First-principles data

1. Zn_6 cluster on TiN(111) with NH at 100% of the next-layer N sites, non-reacted adsorption configuration: GGA-PBEsol (remark: the same calculation in r2SCAN+rVV10 missed its lab check; an idealized termination) energy of the heaped or upright form less the flat-lying form -0.70 eV
2. cluster of 3 Ag atoms on Rh(111), non-reacted adsorption configuration: r²SCAN+rVV10 (remark: this method missed its lab check; the slab's magnetism may be an artefact) energy of the heaped or upright form less the flat-lying form 1.35 eV
3. 6-atom zinc nucleus on the clean MgO(100) surface, non-reacted adsorption configuration: r²SCAN+rVV10 (remark: this method missed its lab check; a larger cell may hold a lower, longer shape; the flat form isn't level) energy of the heaped or upright form less the flat-lying form 0.03 eV
4. supported Sn_3 cluster on a single layer of WS2, non-reacted adsorption configuration: rev-vdW-DF2 (remark: the same calculation in r2SCAN+rVV10 missed its lab check) energy of the heaped or upright form less the flat-lying form 0.18 eV
5. a 6-atom Ti cluster on bare rutile TiO2(110), unreacted with the surface: HSE06+D3(BJ)//r²SCAN+rVV10 (remark: the same calculation in r2SCAN+rVV10 missed its lab check; a larger cell may hold a lower, longer shape; rests on an intact structure that is metastable against reacting with the surface; the program warned about an electronic state; depends on the slab's thickness; the flat form isn't level) energy of the heaped or upright form less the flat-lying form -0.07 eV
6. 3-atom aluminum nucleus on the clean TiC(100) surface, non-reacted adsorption configuration: r²SCAN+rVV10 (remark: this method missed its lab check) energy of the heaped or upright form less the flat-lying form 0.92 eV
7. cluster of 4 Mg atoms on Ti(0001), non-reacted adsorption configuration: RPBE (remark: the same calculation in r2SCAN+rVV10 missed its lab check; a larger cell may hold a lower, longer shape; the slab's magnetism may be an artefact; the heaped form may be barely stable, or a saddle) energy of the heaped or upright form less the flat-lying form 1.04 eV
8. Pd_5 on clean distorted-cubic TaN(100), non-reacted adsorption configuration: GGA-PBEsol (remark: the same calculation in r2SCAN+rVV10 missed its lab check; rests on an intact structure that is metastable against reacting with the surface; a soft, vacancy-free slab, unlike the real crystal) energy of the heaped or upright form less the flat-lying form 0.15 eV